Zr-doped (11-23)[1-100] symmetric tilt GB in hcp Ru, one solute atom per 0.83 nm² by r2SCAN (remark: this method missed its lab check) → E_seg,min (from a bulk Ru substitutional site, negative if bound) -1.60 eV